Simulation summary

compound, method, calculated energy gap [eV], measured
cubic perovskite magnesium metastannate, PBE0@PBE, 3.0, "MgSnO3 (phase not stated): optical gap 3.38 eV (film, direct allowed, spray-deposited from 1:1 Mg:Sn solution, annealed at 500 C, Tauc plot)"